First-principles data

Compound & Symmetry & Case & Theory & E_surf [J/m^2] \\
\hline
Ca2Cu2Al3(20-1) slab & C2/m, #12 & outermost layer half a layer of Ca, subsurface Al & r2SCAN & 0.97 \\
Co3GaGe2(10-11) slab & P6/mmm, #191 & outermost layer half a layer of CoGa, subsurface Ge & r2SCAN & 1.82 \\
diniobium trioxide(01-12) slab & R-3, #148 & outermost layer NbO (out of NbO2), subsurface O (out of NbO2) and NbO & r2SCAN & 1.31 \\
bismuth copper oxytelluride(101) slab & P4/nmm, #129 & outermost layer Bi, subsurface CuO & r2SCAN & 0.37 \\
RuSi2 & Cmce & (100) surface, ending in Ru over 4 Si & r2SCAN & 2.39 \\
Sr2SnSbAs(10-1) slab & P21/m, #11 & outermost layer As, subsurface Sr & r2SCAN+rVV10 & 0.45 \\
TaNiB & Cmcm & (110) surface, ending in Ta over Ni & r2SCAN & 3.87 \\
Ba2AgSi3 & Fddd & (001) surface, ending in half a plane of Ba over AgSi3 & r2SCAN & 0.89 \\